First-principles data

Crystal & Symmetry & System & lab value & Method & Remark & Result \\
\hline
cesium strontium fluoride & P4/mbm, tetragonal & neutral vacant F site (4-fold site), 40 atoms per supercell & - & BLYP & doubtful: a missing or small moment may come from starting with too little spin, or none & total magnetic moment per cell 0.000 μ_B; largest atomic spin magnetic moment 0.000 μ_B \\
Ga$_3$Al$_5$As$_8$ & Pmm2, orthorhombic & Sn substituting for Ga (site 2 of 2), 1 of 6 replaced & - & HSE06 & - & computed max. energy gap near E$_F$ 1.675 eV; computed E$_{LUMO}$ − E$_{HOMO}$ 0.000 eV \\
Ge$_5$Si$_7$ & Pm, monoclinic & As substituting for Ge (site 1 of 5), 1 of 10 replaced & - & SG4 & doubtful: it includes the strain energy of another functional's geometry & substitutional energy 0.5 eV \\
Sc4PdZnGa2 & - & (11-20) film, about 9 Å thick ({110} on the underlying cubic axes), with Al for the outermost Ga & - & HSE06 & - & computed E$_g$ 0.0 eV \\
ordered Ti$_2$Mo$_{0.5}$W$_{0.5}$P$_2$ & P4/m & - & - & HSE06 & - & volume 14 Å3/atom \\
Ca$_2$Cu$_4$Si$_3$P & P4mm, tetragonal & C substituting for P, 1 of 4 replaced & - & MACE-MPA-0 (machine-learned potential) & - & substitutional energy 3.2 eV \\
RhIr2Te6 & C2/m & - & - & LDA & - & average DOS within approximately ±0.2 eV of the Fermi level 0.240 states/eV per atom \\
Zr2NbTe6 & C2/m & sheet, 1 layer & - & HSE06+D3(BJ) & - & average DOS within approximately ±0.2 eV of the Fermi level 0.372 states/eV per atom \\
copper(I) hexafluoroantimonate & Fm$\bar{3}$m, cubic & Ge substituting for Sb, 1 of 4 replaced & - & HSE06 & - & average DOS within approximately ±0.4 eV of the Fermi level 0.108 states/eV per atom; spin polarisation near the Fermi level -97.31 %; total magnetic moment per cell 1 μ_B; largest atomic spin magnetic moment 0.350 μ_B \\
MgCdZnSe$_3$ & Imm2, orthorhombic & Fe substituting for Zn, 1 of 5 replaced & - & PBEsol & - & total magnetic moment per cell 4 μ_B; largest atomic spin magnetic moment 3.233 μ_B \\
Ca$_2$Pd$_4$AgSb$_3$ & P$\bar{4}$m2, tetragonal & In substituting for Pd (site 1 of 3), 12.5% In-doped & - & vdW-DF & - & average DOS within approximately ±0.4 eV of the Fermi level 0.474 states/eV per atom \\
Zr$_2$ZnIn & P4/mmm, tetragonal & - & - & HISS & - & average DOS within approximately ±0.4 eV of the Fermi level 0.669 states/eV per atom \\
BaMgGa$_3$ & - & (100) surface slab, t ≈ 14 Å, outermost Ga atoms replaced with In & - & PBEsol & - & average DOS within approximately ±0.2 eV of the Fermi level 0.469 states/eV per atom \\
chalcopyrite silver gallium telluride & - & - & formation enthalpy -140.2 kJ/mol & PBEsol & - & E$_f$ -0.2 eV/atom \\
yttrium tetraboride & P4/mbm, tetragonal & Lu substituting for Y, 1 of 8 replaced & - & r²SCAN & - & average DOS within approximately ±0.4 eV of the Fermi level 0.110 states/eV per atom \\
Rb$_2$KTlI$_4$ & P2/m, monoclinic & neutral Tl self-interstitial, 32 atoms per supercell & - & r²SCAN & - & total magnetic moment per cell 1 μ_B; largest atomic spin magnetic moment 0.199 μ_B \\